Computed values

Crystal  Case  Theory  Remark  Core-level Ti 2p3/2 binding-energy shift (relative to the substrate's own line) [eV]
clean (001)-oriented C54 TiSi2 surface  surface Ti atom (bonded to 7 Si, and to F and 2 C of the adsorbate; 0.2 Å above the adsorbate-free surface's top heavy atom) beside reacted hexafluorobutadiene (split into C4F3 (on Si and Ti) and 3 × F (on Ti)), areal coverage of 0.64 per square nanometer  PBEsol ΔSCF on r²SCAN+rVV10 geometries  its lab check passed, but had no case like this; the thin slab distorts; the surface is metastable, as it has a lower form; other products may be lower  1.11
bare TiN(100)  surface Ti atom (bonded to 5 N, and to N of the adsorbate; 0.1 Å below the adsorbate-free surface's top heavy atom) beside intact adsorbed HNMe2, coverage 0.86 per nm²  RPBE ΔSCF on r²SCAN+rVV10 geometries  its lab check passed, but had no case like this  0.13